Calculated properties

formula & symmetry & functional & result \\
\hline
TiVO$_{4}$(110) slab & No. 12 & r2SCAN+U+rVV10 & surface energy 0.95 J/m^2 \\
W3Te4 & R-3 & r2SCAN+rVV10 & modulus of rigidity 18 GPa; Young's modulus 48 GPa \\